{"compound": "dissociative electron attachment to gas-phase NClBr2 giving NBr2⁻ (a weakly bound complex of fragments) + Cl", "method": "r2SCAN-D4//ωB97X-D3(BJ)", "remark": "not checked against measurements", "thermochemical threshold energy at 0 K [eV]": -0.89}
{"compound": "gas-phase ion-pair formation e⁻ + W(CO)4(SMe2) → W(CO)3(SMe2)⁻ + CO⁺ + e⁻", "method": "ωB97M-V//ωB97X-D3(BJ)", "remark": "not checked against measurements", "thermochemical threshold energy at 0 K [eV]": 14.91}
{"compound": "fragmentation of an isolated As(SiH3)2 molecule into As(SiH3)⁻ and SiH3 upon electron attachment", "method": "B2GP-PLYP-D3(BJ)//ωB97X-D3(BJ)", "remark": "not checked against measurements", "thermochemical threshold energy at 0 K [eV]": 1.15}
{"compound": "La(OH)2⁺ + OH + 2e⁻ channel in electron ionization of gas-phase La(OH)3", "method": "ωB97M-V//ωB97X-D3(BJ)", "remark": "not checked against measurements", "thermochemical threshold energy at 0 K [eV]": 10.13}
{"compound": "fragmentation of an isolated Fe(CO)4 molecule into Fe(CO)3⁻ and CO upon electron attachment", "method": "CCSD(T)//ωB97X-D3(BJ)", "remark": "not checked against measurements; a ground state's spin is unsure; spin-contaminated", "thermochemical threshold energy at 0 K [eV]": -0.14}
{"compound": "the gas-phase dissociative ionization e⁻ + InMe(SMe) → InMe + SMe⁺ + 2 e⁻", "method": "B2GP-PLYP-D3(BJ)//ωB97X-D3(BJ)", "remark": "not checked against measurements", "thermochemical threshold energy at 0 K [eV]": 10.68}
{"compound": "gas-phase ion-pair formation e⁻ + Se(OH)(OMe) → Se(OMe)⁺ + OH⁻ + e⁻", "method": "CCSD(T)//ωB97X-D3(BJ)", "remark": "not checked against measurements", "thermochemical threshold energy at 0 K [eV]": 9.86}
{"compound": "the gas-phase dissociative electron attachment e⁻ + c-C4H6F2 → C4H5F2 (SMILES FC1(F)[CH]CC1) + H⁻", "system": "parent molecule: 1,1-difluorocyclobutane", "method": "ωB97M-V//ωB97X-D3(BJ)", "remark": "not checked against measurements", "thermochemical threshold energy at 0 K [eV]": 3.53}
{"compound": "dissociative ionization of gas-phase TiF2(NH3) by electron impact to give TiF(NH3)⁺ + F + 2e⁻", "method": "r2SCAN-D4//ωB97X-D3(BJ)", "remark": "not checked against measurements", "thermochemical threshold energy at 0 K [eV]": 12.60}
{"compound": "gas-phase dissociative electron attachment e⁻ + Pt(acac)2 → Pt(acac)⁻ + acac", "system": "acac: acetylacetonato", "method": "B2GP-PLYP-D3(BJ)//ωB97X-D3(BJ)", "remark": "not checked against measurements", "thermochemical threshold energy at 0 K [eV]": 3.85}
{"compound": "O⁻ formation from gaseous SeOF2 by electron-induced ion-pair dissociation, leaving SeF2⁺", "method": "CCSD(T)//ωB97X-D3(BJ)", "remark": "not checked against measurements", "thermochemical threshold energy at 0 K [eV]": 13.02}
{"compound": "O⁻ formation from gaseous MoOF by electron-induced ion-pair dissociation, leaving MoF⁺", "method": "B2GP-PLYP-D3(BJ)//ωB97X-D3(BJ)", "remark": "not checked against measurements", "thermochemical threshold energy at 0 K [eV]": 13.20}
{"compound": "I-loss channel forming SnFI2⁻ in DEA to gaseous SnFI3", "method": "B2GP-PLYP-D3(BJ)//ωB97X-D3(BJ)", "remark": "not checked against measurements", "thermochemical threshold energy at 0 K [eV]": -1.59}
{"compound": "dipolar dissociation (DD) channel e⁻ + SiCl2(OH) → [OH]⁻ + [SiCl2]⁺ + e⁻ (gas phase)", "method": "B2GP-PLYP-D3(BJ)//ωB97X-D3(BJ)", "remark": "not checked against measurements", "thermochemical threshold energy at 0 K [eV]": 11.34}
{"compound": "gas-phase electron-impact dissociative ionization ZrF2(OH) + e⁻ → OH⁺ + ZrF2 + 2e⁻", "method": "B2GP-PLYP-D3(BJ)//ωB97X-D3(BJ)", "remark": "not checked against measurements; a ground state's spin is unsure", "thermochemical threshold energy at 0 K [eV]": 18.72}
{"compound": "the gas-phase dissociative ionization e⁻ + AlF3(SMe2) → AlF3⁺ + Me2S + 2 e⁻", "method": "ωB97M-V//ωB97X-D3(BJ)", "remark": "not checked against measurements; unsure, as CCSD(T) disagrees", "thermochemical threshold energy at 0 K [eV]": 15.43}
{"compound": "the gas-phase dissociative electron attachment e⁻ + MoCl4 → MoCl3 + Cl⁻", "method": "r2SCAN-D4//ωB97X-D3(BJ)", "remark": "not checked against measurements", "thermochemical threshold energy at 0 K [eV]": 0.08}
{"compound": "gas-phase ion-pair formation e⁻ + SiMe2(NH2)2 → SiMe(NH2)2⁺ + CH3⁻ + e⁻", "method": "PBE0-D3(BJ)//ωB97X-D3(BJ)", "remark": "not checked against measurements", "thermochemical threshold energy at 0 K [eV]": 9.35}
{"compound": "gas-phase dissociative ionization e⁻ + ZrF4(py) → ZrF4⁺ + pyridine + 2 e⁻", "system": "py: pyridine", "method": "r2SCAN-D4//ωB97X-D3(BJ)", "remark": "not checked against measurements", "thermochemical threshold energy at 0 K [eV]": 14.50}
{"compound": "gas-phase dissociative electron attachment e⁻ + GeCl3(OPh) → GeCl2(OPh)⁻ + Cl", "method": "r2SCAN-D4//ωB97X-D3(BJ)", "remark": "not checked against measurements", "thermochemical threshold energy at 0 K [eV]": 0.08}
{"compound": "gas-phase ion-pair formation e⁻ + ZrCpCl2 → ZrCpCl⁺ + Cl⁻ + e⁻", "method": "ωB97M-V//ωB97X-D3(BJ)", "remark": "not checked against measurements", "thermochemical threshold energy at 0 K [eV]": 7.80}
{"compound": "the gas-phase ion-pair formation e⁻ + NbOF2 → NbOF⁺ + F⁻ + e⁻", "method": "r2SCAN-D4//ωB97X-D3(BJ)", "remark": "not checked against measurements", "thermochemical threshold energy at 0 K [eV]": 11.19}
{"compound": "fragmentation of an isolated RuI2(CO) molecule into RuI2⁻ and CO upon electron attachment", "method": "CCSD(T)//ωB97X-D3(BJ)", "remark": "not checked against measurements", "thermochemical threshold energy at 0 K [eV]": -1.47}
{"compound": "the gas-phase dissociative ionization e⁻ + BHMe → BH⁺ + CH3 + 2 e⁻", "method": "r2SCAN-D4//ωB97X-D3(BJ)", "remark": "not checked against measurements", "thermochemical threshold energy at 0 K [eV]": 13.27}
{"compound": "Ir(CO)⁺ + CO + 2e⁻ channel in electron ionization of gas-phase Ir(CO)2", "method": "B2GP-PLYP-D3(BJ)//ωB97X-D3(BJ)", "remark": "not checked against measurements", "thermochemical threshold energy at 0 K [eV]": 10.85}
{"compound": "Ir(CO)2⁺ + SiH3 + 2e⁻ channel in electron ionization of gas-phase Ir(SiH3)(CO)2", "method": "r2SCAN-D4//ωB97X-D3(BJ)", "remark": "not checked against measurements; a ground state's spin is unsure", "thermochemical threshold energy at 0 K [eV]": 11.37}
{"compound": "gas-phase dissociative ionization e⁻ + HfMe(NMe2)2 → Hf(NMe2)2⁺ + CH3 + 2 e⁻", "method": "PBE0-D3(BJ)//ωB97X-D3(BJ)", "remark": "not checked against measurements", "thermochemical threshold energy at 0 K [eV]": 8.67}
{"compound": "gas-phase ion-pair formation e⁻ + Ni(MeCp)F → NiF⁻ + MeCp⁺ + e⁻", "method": "PBE0-D3(BJ)//ωB97X-D3(BJ)", "remark": "not checked against measurements; a ground state's spin is unsure", "thermochemical threshold energy at 0 K [eV]": 10.01}
{"compound": "gas-phase dissociative electron attachment e⁻ + Ta(OEt)5 → Ta(OEt)4⁻ + OEt", "method": "PBE0-D3(BJ)//ωB97X-D3(BJ)", "remark": "not checked against measurements; a structure keeps a stray imaginary mode", "thermochemical threshold energy at 0 K [eV]": 3.70}
{"compound": "gas-phase dissociative electron attachment e⁻ + SiBr(NMe2) → Si(NMe2)⁻ + Br", "method": "CCSD(T)//ωB97X-D3(BJ)", "remark": "not checked against measurements; a ground state's spin is unsure", "thermochemical threshold energy at 0 K [eV]": 3.62}
{"compound": "gas-phase ion-pair formation e⁻ + Ru(allyl)Br(CO)3 → Ru(allyl)Br(CO)2⁻ + CO⁺ + e⁻", "method": "B2GP-PLYP-D3(BJ)//ωB97X-D3(BJ)", "remark": "not checked against measurements", "thermochemical threshold energy at 0 K [eV]": 13.57}
{"compound": "O⁻ formation from gaseous IrOBr2 by electron-induced ion-pair dissociation, leaving IrBr2⁺", "method": "B2GP-PLYP-D3(BJ)//ωB97X-D3(BJ)", "remark": "not checked against measurements; a ground state's spin is unsure", "thermochemical threshold energy at 0 K [eV]": 12.81}